PBEsol on HSE06 geometries run on rutile GeO2, point defect Co_Ge, charge -2, spin 3/2, about D2h symmetry, nucleus: O with 2 Ge at 1.81 Å and 1 Co at 2.01 Å, 2.01 Å from the atom with the most spin, mean of 4 alike finished: isotropic ¹⁷O hyperfine coupling a = -19.6 MHz, axial ¹⁷O hyperfine coupling b (A∥ = a + 2b) = -3.12 MHz, quadrupole coupling eQVzz/h of ¹⁷O = -6.82 MHz, net spin on the atom (in its Voronoi cell) = 0.061 electrons
r2SCAN+rVV10 with HSE06 band edges + a polaron self-interaction correction run on ordered In0.75Al0.25As (space group P-43m), point defect Ca_In, atomically ordered alloy (remark: spin-orbit coupling matters here, and is left out; may be too deep; this method missed its lab check) finished: transition level above valence band (0/-1) = 0.13 eV, transition level below conduction band (0/-1) = 0.91 eV
rev-vdW-DF2 run on individual osmium atom on otherwise adsorbate-free W2N(001) with a tetragonal β-Mo2N-type lattice (remark: the surface is metastable, as it has a lower form) finished: distance to the nearest W atom (at the easiest hop's saddle) = 2.36 Å, height above the clean surface's outermost atom (at the easiest hop's saddle) = 1.59 Å, Bader charge (at the easiest hop's saddle) = -0.48 e, magnitude of its Hirshfeld spin moment (at the easiest hop's saddle) = 0.00 μB
r2SCAN+rVV10 run on clean (10-10)-oriented AlN surface, reaction SiH4(g) → SiH3* + H* (dissociative adsorption; SiH3 goes to the Al atom and H to the N atom) at two top atoms that face each other across a trough (bare Al and bare N), in-plane supercell area 1.23 nm² finished: zero-point correction to the activation barrier (from the adsorbed state) = -0.09 eV, zero-point correction to the transition-state energy (relative to the separated reactants) = -0.04 eV, zero-point correction to the adsorption energy before reaction = 0.05 eV, zero-point correction to the reaction energy (from the separated reactants to the product) = 0.11 eV
LAK on r2SCAN geometries run on amorphous gallium-zinc oxide (5:1 Ga:Zn), O atom (bonded to 3 Ga; 2.90 Å from the defect) at an O vacancy holding one H (charge +1; as H on metal; the missing O was bonded to 3 Ga; nearest metals Ga at 1.8 Å, Ga at 2.3 Å, Ga at 3.1 Å, Zn at 3.1 Å and Ga at 3.5 Å) (remark: such values missed their lab check; a learned potential made the glass) finished: quadrupole coupling C_Q of ¹⁷O = 5.33 MHz
r²SCAN run on Hf(10-10) surface (space group P63/mmc), 16.6 Å thick slab, relaxed (1×1) surface, cleaved between atomic layers 1.84 Å apart (remark: r2SCAN probably overstates the clean faces' magnetism) finished: work function = 3.9 eV; vs experiment: Hf (β, Im-3m): work function 3.53 eV
r²SCAN run on amorphous gallium-zinc oxide (1:5 Ga:Zn), O atom (bonded to 1 Ga and 2 Zn; 2.98 Å from the defect) at an O vacancy (charge 0; the missing O was bonded to 1 Ga and 2 Zn; nearest metals Zn at 1.6 Å, Zn at 1.6 Å, Ga at 1.6 Å, Zn at 3.2 Å and Zn at 3.4 Å) (remark: not checked against measurements; a learned potential made the glass; with the core hole its sign may differ) finished: initial-state O 1s binding-energy shift (relative to its element's mean in the defect-free film) = -0.40 eV, initial-state O 1s binding-energy shift (relative to the same atom without the defect) = 0.06 eV
LAK on r2SCAN geometries run on amorphous oxide with a metal composition of In:Ga:Zn = 10:1:1, In atom (bonded to 6 O; 2.40 Å from the defect) at interstitial H (charge -1; as a hydroxyl; nearest metals In at 2.4 Å, In at 2.7 Å, In at 2.8 Å, Ga at 2.9 Å and In at 3.4 Å) (remark: such values missed their lab check, which had only other elements; a learned potential made the glass; the structure isn't a minimum in HSE06; it may ionize in a larger cell; metals trap two of the electrons, and in HSE06 such forms are almost never as stable as charge +1; includes a lasting rearrangement of the glass) finished: quadrupole coupling C_Q of ¹¹⁵In = 164 MHz
LAK on r2SCAN geometries run on amorphous indium-zinc oxide (1:1 In:Zn), Zn atom (bonded to 4 O; 3.96 Å from the defect) at an O vacancy holding one H (charge +1; as H on metal; the missing O was bonded to 1 In and 2 Zn; nearest metals Zn at 1.8 Å, Zn at 1.9 Å, In at 2.4 Å, In at 3.4 Å and Zn at 3.5 Å) (remark: such values missed their lab check; a learned potential made the glass) finished: quadrupole coupling C_Q of ⁶⁷Zn = -24.8 MHz
rev-vdW-DF2 run on solid Fe2(C4H14NSi2)4 (C4H14NSi2 has SMILES C[SiH](C)[N-][SiH](C)C), molecular crystal, SG P-1, 1 f.u./primitive cell (remark: the crystal's bond lengths may be wrong, to judge by measurements) finished: lowest optical phonon wavenumber at Γ = 34 cm-1
r²SCAN run on monolayer In2Te3 in the α-In2Se3 structure, in a form with sixfold metals and the middle anion off-centre, on its own relaxed lattice (remark: not checked against measurements) finished: energy relative to the polar form = 75.01 meV per 5-atom cell
r2SCAN with HSE06 band edges run on rhombohedral TiBaO3, point defect Mo_i (remark: a lower state may be missing; an unsure finite-size correction; the guest may have taken a host atom's site; such peaks were too low in GaN) finished: emission peak if radiative (hole capture at charge +5) = 1.44 eV
r2SCAN molecular dynamics run on TiN(100) after 2.8 per nm² N-to-3 Cl replacements on the bare surface, recoil ejection of TiCl from the surface, TiCl (bridging ligands included) given a 10.74 eV kick normal to and out of the surface, 1 Ti-N, 3 Ti-Cl and 1 Cl-Ti bonds to the surface, Ti lying 0.48 Å below the top atom, 0.71 nm² lateral cell, 0 K, one MD run finished: magnetic moment within the TiCl's atomic spheres (at 89.75 fs) = 1.81 μB, magnetic moment within the TiCl's atomic spheres (at 110.06 fs) = 1.91 μB, magnetic moment within the TiCl's atomic spheres (at 132.97 fs) = 2.03 μB, magnetic moment within the TiCl's atomic spheres (at 159.8 fs) = 2.05 μB
rev-vdW-DF2//r2SCAN+rVV10 run on clean Ge(001)-(2×1) apart from the reaction site, reaction NH* → N* + H* (decomposition of an adsorbed fragment; the group's H moves to a surface Ge atom that is two bonds from its site) bridging the two atoms of one dimer (Ge and Ge), in-plane supercell area 2.56 nm² (remark: not checked against measurements; a state with two lone dangling bonds may have a lower, spin-polarized form; its electronic state is in doubt; other bonds change too; the surface rearranged as it relaxed) finished: reaction energy = 0.67 eV
RPBE run on Ru adatom at a close-packed Nb(110) step (remark: the same calculation in r2SCAN+rVV10 missed its lab check on barriers; the adatom is metastable, as it's lower once it enters or rearranges the surface; the slab's magnetism may be an artefact) finished: hopping barrier on the upper terrace = 0.425 eV, hopping barrier along the step's foot = 0.425 eV, barrier for descending the step by a hop, from its upper edge = 1.406 eV, Ehrlich-Schwoebel barrier by a hop (descent saddle less terrace saddle) = 0.968 eV, barrier for descending the step by exchange, from its upper edge = 0.526 eV, Ehrlich-Schwoebel barrier by exchange (descent saddle less terrace saddle) = 0.088 eV
LC-ωPBE-D3(BJ)/SMD//B3LYP-D4 with no outer waters run on aqueous conversion of [Ti(C2H8O7P2)(OH)2(H2O)2]²⁺ (octahedral, singlet, ligand bound by 2 phosphoryl O, protonated at alcohol O and phosphoryl O ×4) to [Ti(C2H8O7P2)(OH)2(H2O)3]²⁺ (octahedral, singlet, ligand bound by 1 phosphoryl O, protonated at alcohol O and phosphoryl O ×4), balanced by liquid water; ligand, in any protonation state: 1-hydroxyethane-1,1-diphosphonate (remark: not checked against measurements) finished: standard Gibbs energy change at 25 °C = 15.7 kJ/mol
harmonic transition-state theory on rev-vdW-DF2 run on surface reaction Ir(cyclo[C(CHCH3)CHCHCHCH])(cod)(ads) → Ir(cod)(ads) + cyclo[C(CHCH3)CHCHCHCH](ads) on Ir(211), cod: 1,5-cyclooctadiene (remark: this method missed its lab check on barriers; an adsorbate's ring lies on the surface, and has nearly left its metal) finished: log10 of the forward rate constant in s⁻¹ (200 °C) = 6.8, log10 of the forward rate constant in s⁻¹ (300 °C) = 7.8, log10 of the forward rate constant in s⁻¹ (400 °C) = 8.6
ωB97M-V/SMD//B3LYP-D4 run on silicon–hydrogen bond cleavage by the OH⁻ ion in water for silicon modeled as a Si(SiH3)3-H cluster, 6 additional explicit waters, etchant concentration 1 mol/L, associative mechanism, alternative to the lowest-energy path located (remark: this method missed its lab check) finished: Gibbs energy barrier at 25 °C (largest rise from the reactants or any minimum reached first) = 81.4 kJ/mol
rev-vdW-DF2 run on bare ruthenium (0001) substrate, band of the Ru-O stretch of O bonded to Ru (one mode per cell) at the reacting site after the step RuO4 → RuO3* + O*, 1.0 nm² per periodic cell (remark: the product may have lower forms) finished: mean length of the stretching bonds = 1.683 Å
HSE06 ΔSCF on r2SCAN geometries run on C (space group Fd-3m), (S_C–S_C) defect complex, charge -2, atom: C with 2 C at 1.44 to 1.47 Å and 2 S at 1.67 to 1.94 Å, 1.5 Å from the defect (remark: such values missed their lab check; one k-point can split like atoms by about 0.3 eV) finished: core-level C 1s binding-energy shift (relative to the perfect crystal) = -4.57 eV
HISS run on Si DB (N_3 back-bonds) with added H, Si3N4 on polar GaN, near-interface, a-Si3N4/GaN(000-1) N-face, interface 2, 5.1 Å into the a-Si3N4 (remark: one site in one model; shallow levels aren't counted; a lower structure may be missing; a form with H as a separate proton is probably lower) finished: stable charge across the gap of GaN = 0.00 e
G0W0@ωB97X-D3(BJ)//ωB97X-D3(BJ) run on gaseous AlH(tBu), name: (tert-butyl)hydridoaluminium (remark: not checked against measurements) finished: binding energy of occupied level 1 (counted from the highest, with levels of like energy grouped) = 7.4 eV, binding energy of occupied level 2 (counted from the highest, with levels of like energy grouped) = 9.2 eV, binding energy of occupied level 3 (counted from the highest, with levels of like energy grouped) = 9.7 eV, binding energy of occupied level 4 (counted from the highest, with levels of like energy grouped) = 11.8 eV, binding energy of occupied level 5 (counted from the highest, with levels of like energy grouped) = 12.3 eV, binding energy of occupied level 6 (counted from the highest, with levels of like energy grouped) = 12.9 eV
HSE run on ordered Hf0.5Zr0.5O2 (space group Pc), (Mg_Hf–Si_Hf) defect complex, polar orthorhombic phase, Hf and Zr in alternate (001) planes, charge -1, spin 1/2, about C1 symmetry, nucleus: O with 2 Hf at 2.08 to 2.15 Å, 1 Zr at 2.20 Å and 1 O at 2.34 Å, 2.34 Å from the atom with the most spin (remark: this charge is never the stable one) finished: principal ¹⁷O hyperfine value (smallest in size) = -5.63 MHz, principal ¹⁷O hyperfine value (middle in size) = -6.42 MHz, principal ¹⁷O hyperfine value (largest in size) = -113 MHz, core-polarization part of the isotropic ¹⁷O hyperfine coupling = 30.6 MHz
HSE run on diamond cubic Si (space group Fd-3m), Au on Si's site next to interstitial Mn, charge 0, spin 2, about Cs symmetry, nucleus: Si with 3 Si at 2.33 to 2.38 Å, 1 Au at 2.44 Å and 1 Mn at 2.77 Å, 2.77 Å from the atom with the most spin (remark: sensitive to the k-mesh; the isotropic part lacks core polarization) finished: isotropic ²⁹Si hyperfine coupling a = -11.3 MHz, axial ²⁹Si hyperfine coupling b (A∥ = a + 2b) = -1.82 MHz